Crystal  Case  Functional  Remark  Result
Ti(HBr)NBr$_2$* on N/Ti-terminated TiN(100)  -  rev-vdW-DF2  a bond is so stretched that an adsorbate may be little more than its pieces; some starts fell apart, so it may be short-lived  shortest adsorbate-to-substrate Ti–N bond distance 2.00 Å; d$_{min}$(Ti_ads-Ti_surf) 2.75 Å; shortest adsorbate-to-substrate Br–Ti bond distance 2.75 Å; shortest adsorbate-to-substrate N–Ti bond distance 1.89 Å; intramolecular Br–H bond length of the adsorbed species 1.53 Å; r$_{max}$(Ti–Br), adsorbate-internal bonds 2.59 Å
clean c-TaN(100) substrate, distorted, after TiCl$_4$ adsorption  coverage 0.65 × 10¹⁴ cm⁻², molecular state  rev-vdW-DF2  the thin slab distorts; the surface is metastable, as it has a lower form  shortest Ti(adsorbate)-N(surface) bond length 2.02 Å
TiBr$_4$ on β-Si$_3$N$_4$(0001) with surface coverages of 6.0 NH$_2$/nm² and 6.0 NH/nm²  coverage 0.67 × 10¹⁴ cm⁻², molecular state  r2SCAN+rVV10  -  shortest Ti(adsorbate)-N(surface) bond length 2.10 Å; closest H···Br hydrogen-bonding contact, surface N-H as donor 2.56 Å; maximum change in Br–Ti bond length upon adsorption 0.154 Å